When the Cl-F pair (Cl_O–F_O) in monoclinic ZrO2 (charge -1, spin 1/2, on the O site with 3 Zr at a mean 2.09 Å and the O site with 3 Zr at a mean 2.09 Å, about C1 symmetry, nucleus: O with 4 Zr at 2.15 to 2.26 Å, 3.81 Å from the atom with the most spin) is calculated with DFT-HSE06 (remark: this charge is never the stable one), the ¹⁷O A-tensor eigenvalue of smallest magnitude is 2.31 MHz, the intermediate-magnitude principal value of the ¹⁷O hyperfine tensor is 2.72 MHz, the ¹⁷O A-tensor eigenvalue of largest magnitude is -7.83 MHz and the core contribution to the ¹⁷O Fermi contact term is 2.14 MHz. We ran DFT-HSE06 on the Ti-O pair (Ti_Hf–O_i) in HfO2 (Pca2_1) (charge -1, spin 1/2, about C1 symmetry, nucleus: O with 2 Hf at 2.02 to 2.10 Å and 1 Ti at 2.14 Å, 4.0 Å from the atom with the most spin) (remark: this charge is never the stable one; the electron may be partly the host's own) and found that its ¹⁷O A-tensor eigenvalue of smallest magnitude is 0.02 MHz, its intermediate-magnitude principal value of the ¹⁷O hyperfine tensor is -0.12 MHz, its ¹⁷O A-tensor eigenvalue of largest magnitude is -17.8 MHz and its core contribution to the ¹⁷O Fermi contact term is 4.82 MHz.